With r2SCAN, we obtain for CaLaZnIn (F-43m, no. 216) a density of states within about 0.2 eV of the Fermi energy of 0.463 states/eV per atom and an average band velocity magnitude at EF of 4.876 10⁵ m/s.
With PBEsol, we obtain for a (010)-oriented Ru2CoNiGe4 surface (Cm, no. 8) (7.5 Å thick film) a density of states within about 0.2 eV of the Fermi energy of 0.616 states/eV per atom.
Calculations on Ca4RhAu3 (R-3m) with HSE06 yield a density of states within about 0.2 eV of the Fermi energy of 0.378 states/eV per atom.
With PBEsol+SOC, we obtain for Fe2GeSi (P4/mmm, no. 123) a density of states within about 0.2 eV of the Fermi energy of 0.336 states/eV per atom.
With HISS, we obtain for a (100)-oriented InCu3Au4Sn4 surface (C2/m, no. 12) (19.9 Å thick film) a density of states within about 0.2 eV of the Fermi energy of 0.264 states/eV per atom.
With HISS, we obtain for the (11-20) surface of BaNiCu2 (R-3m) (4.2 Å film) a density of states within about 0.2 eV of the Fermi energy of 0.457 states/eV per atom.
With HSE12s, we obtain for a (100)-oriented Ir8Pt surface (I4/mmm, no. 139) (16.3 Å thick film) a density of states within about 0.2 eV of the Fermi energy of 0.810 states/eV per atom.
Calculations on a (110)-oriented Ni5As surface (C2/m, no. 12) (4.1 Å thick film) with PBEsol yield a density of states within about 0.2 eV of the Fermi energy of 1.972 states/eV per atom.